## rutile GeO2 (P42/mnm), Pt migration by the interstitial mechanism, path: the lowest for long-range travel along one line, charge +2
PBEsol results
remark: not checked against measurements
ΔP_min, lowest principal value of the transition-state elastic dipole tensor less the orientational average of the ground-state one (P > 0 for expansion): -25.1 eV
middle eigenvalue of ΔP = P_saddle − ⟨P_ground state⟩, with ⟨ ⟩ the average over orientations (positive for lattice expansion): 4.0 eV
largest eigenvalue of ΔP_ij = P_ij(saddle) − ⟨P_ij(ground state)⟩ averaged over orientations (positive for lattice expansion): 4.0 eV

## zinc-blende ZnS, Si diffusing interstitially, path: the lowest for long-range travel, charge 0
HSE06 results
remark: a rival form or path lies close; not checked against measurements
ΔP_min, lowest principal value of the transition-state elastic dipole tensor less the orientational average of the ground-state one (P > 0 for expansion): -6.4 eV
middle eigenvalue of ΔP = P_saddle − ⟨P_ground state⟩, with ⟨ ⟩ the average over orientations (positive for lattice expansion): -0.1 eV
largest eigenvalue of ΔP_ij = P_ij(saddle) − ⟨P_ij(ground state)⟩ averaged over orientations (positive for lattice expansion): 3.2 eV

## cubic Sc₂O₃ (Ia-3, no. 206), V_Sc-mediated Zr_Sc diffusion, path: the lowest for long-range travel, charge -2
PBEsol results
remark: a rival form or path lies close; not checked against measurements
ΔP_min, lowest principal value of the transition-state elastic dipole tensor less the orientational average of the ground-state one (P > 0 for expansion): -17.8 eV
middle eigenvalue of ΔP = P_saddle − ⟨P_ground state⟩, with ⟨ ⟩ the average over orientations (positive for lattice expansion): -1.8 eV
largest eigenvalue of ΔP_ij = P_ij(saddle) − ⟨P_ij(ground state)⟩ averaged over orientations (positive for lattice expansion): 3.6 eV

## rutile SnO2 (P42/mnm), Nb migration by the vacancy mechanism, path: the lowest for long-range travel along one line, on Sn's site, paired with a vacancy of Sn, charge -3
PBEsol results
remark: not checked against measurements
ΔP_min, lowest principal value of the transition-state elastic dipole tensor less the orientational average of the ground-state one (P > 0 for expansion): -10.5 eV
middle eigenvalue of ΔP = P_saddle − ⟨P_ground state⟩, with ⟨ ⟩ the average over orientations (positive for lattice expansion): -7.4 eV
largest eigenvalue of ΔP_ij = P_ij(saddle) − ⟨P_ij(ground state)⟩ averaged over orientations (positive for lattice expansion): 15.7 eV